First-principles data

Q: What does B2GP-PLYP-D3(BJ)//ωB97X-D3(BJ) give for the gas-phase dissociative ionization WF₆(thf) + e⁻ → WF₅(thf) + F⁺ + 2 e⁻ (thf: tetrahydrofuran) (remark: not checked against measurements)?
A: The 0 K thermochemical limit for the reaction is 21.10 eV.

Q: What does r²SCAN-D4//ωB97X-D3(BJ) give for the gas-phase dissociative ionization e⁻ + TaCl4(NiPr2) → TaCl4⁺ + NiPr2 + 2 e⁻ (remark: not checked against measurements)?
A: The 0 K thermochemical limit for the reaction is 10.16 eV.

Task: estimate the r²SCAN-D4//ωB97X-D3(BJ) result for the gas-phase dissociative ionization e⁻ + W(CO)4(thf) → W(CO)4⁺ + THF + 2 e⁻ (thf: tetrahydrofuran) (remark: not checked against measurements).
Answer: 0 K thermochemical limit for the reaction 9.95 eV

Q: What does PBE0-D3(BJ)//ωB97X-D3(BJ) give for the gas-phase ion-pair formation e⁻ + V(NtBu)F3 → VF3⁻ + NtBu⁺ (rearranged) + e⁻ (remark: not checked against measurements)?
A: The 0 K thermochemical limit for the reaction is 7.69 eV.

Q: What does r²SCAN-D4//ωB97X-D3(BJ) give for gas-phase DEA of WOCl₄·py with loss of a neutral chlorine atom to give [WOCl₃·py]⁻ (py: pyridine) (remark: not checked against measurements)?
A: The 0 K thermochemical limit for the reaction is 0.57 eV.

Task: estimate the ωB97M-V//ωB97X-D3(BJ) result for the MoCl₅(hmds) + e⁻ → MoCl₅⁻ + hmds DEA channel in the gas phase (hmds: bis(trimethylsilyl)amido) (remark: not checked against measurements; far from the other functionals; the double hybrid and the other functionals disagree).
Answer: 0 K thermochemical limit for the reaction -3.06 eV

Q: What does CCSD(T)//ωB97X-D3(BJ) give for the gas-phase ion-pair formation e⁻ + SnCl2(NMe3) → SnCl(NMe3)⁺ + Cl⁻ + e⁻ (remark: not checked against measurements)?
A: The 0 K thermochemical limit for the reaction is 6.55 eV.

Q: What does B2GP-PLYP-D3(BJ)//ωB97X-D3(BJ) give for the gas-phase ion-pair formation e⁻ + ScH(NEtMe)2 → Sc(NEtMe)2⁺ (rearranged) + H⁻ + e⁻ (remark: not checked against measurements)?
A: The 0 K thermochemical limit for the reaction is 7.38 eV.

Task: estimate the r²SCAN-D4//ωB97X-D3(BJ) result for the gas-phase dissociative ionization e⁻ + V(SMe)4 → V(SMe)3 + SMe⁺ (rearranged) + 2 e⁻ (remark: not checked against measurements).
Answer: 0 K thermochemical limit for the reaction 10.89 eV

Q: What does r²SCAN-D4//ωB97X-D3(BJ) give for the gas-phase reaction e + SeCl(NiPr₂) → SeCl + NiPr₂⁺ + 2e with rearrangement of the cation (remark: not checked against measurements)?
A: The 0 K thermochemical limit for the reaction is 6.92 eV.

Q: What does PBE0-D3(BJ)//ωB97X-D3(BJ) give for the gas-phase ion-pair formation e⁻ + Cu(acac)(thf) → Cu(acac)⁻ + THF⁺ + e⁻ (acac: acetylacetonato, thf: tetrahydrofuran) (remark: not checked against measurements)?
A: The 0 K thermochemical limit for the reaction is 9.50 eV.

Q: What does ωB97M-V//ωB97X-D3(BJ) give for gas-phase electron-impact dipolar dissociation of W(CO)₄(C5H5N) to W(CO)₄⁻ + C5H5N⁺ + e⁻ (py: pyridine) (remark: not checked against measurements)?
A: The 0 K thermochemical limit for the reaction is 8.99 eV.

Task: estimate the CCSD(T)//ωB97X-D3(BJ) result for the gas-phase dissociative electron attachment e⁻ + SiPhCl2 → SiCl2⁻ + Ph (remark: not checked against measurements).
Answer: 0 K thermochemical limit for the reaction 1.32 eV

Q: What does CCSD(T)//ωB97X-D3(BJ) give for the gas-phase dissociative electron attachment e⁻ + MoEtCl4 → MoEtCl3 + Cl⁻ (remark: not checked against measurements; some of this molecule's thresholds have a large triples correction)?
A: The 0 K thermochemical limit for the reaction is -1.32 eV.

Q: What does ωB97M-V//ωB97X-D3(BJ) give for the gas-phase dissociative ionization e⁻ + BMe2(dmp) → BMe2 + dmp⁺ (rearranged) + 2 e⁻ (dmp: 3-dimethylaminopropyl) (remark: not checked against measurements)?
A: The 0 K thermochemical limit for the reaction is 9.91 eV.

Task: estimate the ωB97M-V//ωB97X-D3(BJ) result for the gas-phase ion-pair formation e⁻ + WO2(NMe2)2 → WO2(NMe2)⁻ + NMe2⁺ (rearranged) + e⁻ (remark: not checked against measurements).
Answer: 0 K thermochemical limit for the reaction 7.74 eV